First-principles data

Q: What does r2SCAN+rVV10 give for ReTl$_7$P$_8$O$_{16}$F$_{16}$ (C2/m)?
A: The volume is 16.2 Å³/atom.

Task: estimate the r2SCAN meta-GGA result for Ca2Hf2Al6C7 (P-3m1).
Answer: volume 13.4 Å³/atom

Task: estimate the r2SCAN meta-GGA result for Ni2Cu4Ag4Al5 (I4/mmm).
Answer: volume 13.6 Å³/atom

Q: What does r2SCANh give for NaZn$_5$V$_5$O$_{21}$S (P1)?
A: The volume is 12.1 Å³/atom.

Q: What does r2SCAN meta-GGA give for niobium digermanide (NbGe$_2$) (I4/mmm) (spin-unpolarized)?
A: The volume is 16.3 Å³/atom.

Task: estimate the r2SCAN+rVV10 result for AgNa (Fm$\bar{3}$m).
Answer: volume 26.2 Å³/atom

Q: What does HSE06 hybrid DFT give for AlZn$_2$PN$_4$ (Pmn2$_1$)?
A: The volume is 10.4 Å³/atom.

Q: What does r2SCAN+U give for Cu$_{31}$YO$_{48}$ (R3)?
A: The volume is 9.6 Å³/atom.

Task: estimate the r2SCAN meta-GGA result for AuMnS$_2$ (P6$_3$/mmc).
Answer: volume 20.1 Å³/atom

Q: What does r2SCAN meta-GGA give for Pb$_2$Pd$_5$Hf (I4/mmm)?
A: The volume is 20.2 Å³/atom.

Q: What does r2SCAN meta-GGA give for Fe$_2$Mn$_2$GeAs (Pmma)?
A: The volume is 14.4 Å³/atom.

Q: What does HSEsol give for zinc-blende magnesium selenide?
A: The volume is 25.9 Å³/atom.